amorphous InGaZnO<sub>4</sub> with a low mass density of 5.53 g cm⁻³, In atom (neighbours O at 2.15, 2.18, 2.20, 2.23 and 2.33 Å; H at 1.84 Å; nearest metal In at 3.15 Å; 1.84 Å from the defect) at interstitial H (charge -1; as H on metal; nearest metals In at 1.8 Å, In at 2.3 Å, Ga at 3.2 Å, Zn at 3.5 Å and Ga at 3.5 Å) / r²SCAN (remark: such values missed their lab check, which had only other elements; a learned potential made the glass; usually not the lowest form at this charge) / ¹¹⁵In C_Q: -132 MHz / asymmetry η<sub>Q</sub> of the quadrupole coupling tensor: 0.43